Computed values

Formula  Space group  Functional  Remark  net magnetization [Bohr magnetons per atom]
Y2GeS  I41/amd  r2SCAN+rVV10  -  0.00
PdSi6  C2/m, monoclinic  r²SCAN  -  0.00
PtTe5TiY  P21/m, monoclinic  r2SCAN+rVV10  the magnetic order is undecided  0.13
AuMgO3Y  Cm, monoclinic  r²SCAN  -  0.00
Mg5Ni3O8  I4/mmm  r²SCAN  the magnetic order is undecided  0.12
MoN5NbZr  P4mm, tetragonal  r²SCAN  -  0.00
AlO4V2  P4122, tetragonal  r2SCAN+U  -  0.00
Pb2TiO6  P42/mnm  r2SCAN+rVV10  -  0.00
LiMnO4Ti  P3121, trigonal  r2SCAN+U  -  0.00
CaHf5Pd  I4/mmm  r²SCAN  -  0.00
ScMgNi5  R3m  r²SCAN  the magnetic order is undecided  0.12
CuS2Y  P3m1, trigonal  r²SCAN  -  0.00